compound  case  method  remark  result
gaseous BBr2(OMe2)  name: dibromo(dimethyl ether)boron  ωB97M-V//ωB97X-D3(BJ)  not checked against measurements  adiabatic ionization potential 5.19 eV
adsorbed layer of CN on Si-terminated Mo5Si3(110)  1.01 nm² of surface per periodic cell  rev-vdW-DF2  -  work function at a coverage of 1.0 per nm² 5.27 eV; average QTAIM (Bader) charge per adsorbate at 1.0 nm⁻² -0.79 e; work function at a coverage of 3.0 per nm² 5.87 eV; average QTAIM (Bader) charge per adsorbate at 3.0 nm⁻² -0.75 e; work function at a coverage of 5.0 per nm² 7.18 eV; average QTAIM (Bader) charge per adsorbate at 5.0 nm⁻² -0.75 e